Task: estimate the rev-vdW-DF2//r²SCAN+rVV10 result for the etch step (*O)Si(OH)3 + HCOOH(g) → *OH + Si(OCHO)(OH)3(g) (HCOOH breaking the last Si-O back bond; once the site has reacted with 2 H2O) on α-cristobalite SiO2(101) at a single-silanol coverage of 4.9 groups/nm² (1.63 nm² supercell) (remark: not checked against measurements).
Answer: pre-reaction adsorption energy (negative = favorable) -0.84 eV, energy of the separated products relative to the separated reactants 0.81 eV, reaction energy E_rxn (separated reactants to separated products, best of the sites sampled) 0.70 eV, reaction energy from separated reactants to adsorbed products -0.31 eV and E_des of the gaseous product 1.13 eV

Q: What does rev-vdW-DF2//r²SCAN+rVV10 give for the reaction BH3(g) → BH2* + H* (dissociative adsorption) at the two atoms of one dimer (bare Ge and bare Ge) on clean, fully strained Si0.5Ge0.5(001)-2×1, lattice-matched in plane to Si (strain −2.0%) (surface cell area 2.36 nm²) (remark: not checked against measurements; one random arrangement of the alloy)?
A: The adsorption energy prior to reaction, negative for binding is -1.19 eV and the product energy referenced to the separated reactants is -1.14 eV.

Q: What does ωB97M-V//r²SCAN+rVV10 give for the reaction Si2H6(g) + H* → SiH3* + SiH4(g) (exchange with a surface group; the molecule's Si atom gives one of its own H atoms to the leaving group, and takes the surface's) at a surface Si atom on H/Si(111) (surface cell area 1.15 nm²) (remark: not checked against measurements)?
A: The adsorption energy prior to reaction, negative for binding is -0.27 eV, the overall reaction energy, from separated reactants to separated products is -0.36 eV, the reaction energy from separated reactants to adsorbed products, before desorption is -0.52 eV and the ΔE_des of the gaseous product is 0.16 eV.

Q: What does rev-vdW-DF2//r²SCAN+rVV10 give for the reaction SiHCl3(g) → SiCl3* + H* (dissociative adsorption; SiCl3 goes to the C atom and H to the Si atom) at an atom of a step's edge and the lower terrace's nearest (bare Si and bare C) on 4H-polytype SiC, (000-1) surface with bilayer steps, remaining dangling bonds terminated by H (surface cell area 2.62 nm²) (remark: not checked against measurements)?
A: The adsorption energy prior to reaction, negative for binding is -0.56 eV, the product energy referenced to the separated reactants is -2.02 eV and the energy of reaction from isolated reactants to product, at the best site identified is -3.49 eV.

Task: estimate the RPBE//r²SCAN+rVV10 result for the etch step *AlF3 + HF(g) → *AlF3-F + H (on 1 O) (HF splitting its H-F bond) on fluorinated α-Al2O3(0001), with 15.3 bridging F per nm² (1.37 nm² supercell) (remark: not checked against measurements).
Answer: pre-reaction adsorption energy (negative = favorable) 0.02 eV

Task: estimate the HSE06-D3(BJ)//r²SCAN+rVV10 result for the reaction N-SiH2I* + H → N-SiH2* + HI (ligand's removal by a hydrogen atom; following N-H* + SiH2I2 → N-SiH2I* + HI; the grafted Si is bonded to one NH of the surface) on (0001) surface of β-Si3N4 covered with NH2 (6.0 nm⁻²) and NH (6.0 nm⁻²) (1.50 nm² surface cell) (remark: not checked against measurements; no other adsorption site was searched).
Answer: adsorption energy prior to reaction (negative values indicate binding) -0.06 eV

Task: estimate the HSE06-D3(BJ)//r²SCAN+rVV10 with a ωB97M-V cluster correction result for the reaction SiHCl3(g) → SiHCl2* + Cl* (dissociative adsorption) at two bonded surface atoms (bare Ge and bare Ge) on otherwise hydrogen-covered germanium (110) surface (surface cell area 1.36 nm²) (remark: not checked against measurements).
Answer: adsorption energy prior to reaction, negative for binding -0.49 eV and product energy referenced to the separated reactants -1.75 eV